DFT results

According to r²SCAN+SOC, the (10-10) surface of ordered W0.625Mo0.375 (space group R32) (8.2 Å thick) has a work function of 4.4 eV.
According to GGA-PBEsol, the (110) surface of Al2Ag2Co (space group I4mm) (14.6 Å thick) has a work function of 4.7 eV.
According to SOGGA, the (11-20) surface of MoTa7 (space group R-3m) (11.5 Å thick) has a work function of 4.8 eV.
According to optB88-vdW, the (11-20) surface of Mg4PtPdGe2 (space group P-6m2) (4.4 Å film) has a work function of 3.7 eV.
At the HISS+SOC level, the (110) surface of InNiPtHf (space group F-43m) (9.0 Å thick) shows a work function of 4.3 eV.
At the HSE level, the (10-10) surface of SnHgCa (space group P63mc) (4.2 Å thick) shows a work function of 3.6 eV.
According to DFT-LDA, the (010) surface of Hg2As3Br (space group C2/c) (9.3 Å thick) has a work function of 5.5 eV.
At the DFT-LDA level, a film, in (11-20) orientation, of ZnSnSbBi (roughly 9 angstroms thick, using the ordered phase's crystallographic axes) shows a work function of 4.4 eV.
According to HSE12s, the (110) surface of Sc5Co4Sn (space group P4/mmm) (6.5 Å film) (remark: doubtful) has a work function of 4.0 eV.
At the DFT-LDA level, the (100) surface of NiCoSrP2 (space group I-4m2) (7.6 Å thick) shows a work function of 4.1 eV.
At the GGA-PBEsol level, the (100) surface of BaIr2As2 (space group I4/mmm) (6.1 Å film) (remark: doubtful) shows a work function of 4.0 eV.
At the r²SCAN level, the (100) surface of AgAl (space group P4/mmm) (12.8 Å film) shows a work function of 4.1 eV.
At the DFT-LDA level, the (0001) surface of Al3Ir (space group P63/mmc) (15.5 Å thick) shows a work function of 3.9 eV.
According to r²SCAN+SOC, the (100) surface of Ti2Se (space group C2/m) (13.7 Å thick) has a work function of 4.1 eV.
At the r²SCAN level, the (100) surface of AlCu2Ni (space group I4/mmm) (7.0 Å thick) shows a work function of 4.5 eV.
At the r²SCAN+rVV10 level, the (100) surface of BaScSn (space group P4/nmm) (5.0 Å film) shows a work function of 2.7 eV.